{"formula": "Co5SiB2", "sg": "I4/mcm", "xc": "DFT-r2SCAN", "energy of formation [eV per atom]": -0.25}
{"formula": "Tl2CuVSe4", "sg": "Fddd", "xc": "r2SCAN+rVV10", "energy of formation [eV per atom]": -0.60}
{"formula": "orthorhombic intermetallic Ta₁₁Pd₂₀Hg₈", "sg": "Imm2", "xc": "r2SCAN+rVV10", "energy of formation [eV per atom]": -0.33}
{"formula": "tetragonal Al₂CuPN₄", "sg": "I4̄2m", "xc": "DFT-r2SCAN", "energy of formation [eV per atom]": -1.01}